First-principles data

At the r2SCAN level, LaAc3N4 (space group Cmmm) shows an electrons per atom (filled shells, La 5d) of 1.4, a band centre from the Fermi level (filled shells, La 5d) of -1.83 eV, an electrons per atom (filled shells, La 4f) of 0.2, a band centre from the Fermi level (filled shells, La 4f) of -1.40 eV, an electrons per atom (filled shells, Ac 6d) of 1.4 and a band centre from the Fermi level (filled shells, Ac 6d) of -1.88 eV.

At the r2SCAN level, Sc3Pt2Au3 (space group P-62m) shows a shear modulus of 46.0 GPa, a Young's modulus of 123 GPa, a Poisson ratio of 0.34, a density of 12.5 g/cm³, a hydrostatic bulk modulus of 125 GPa and a universal anisotropy index of 0.20.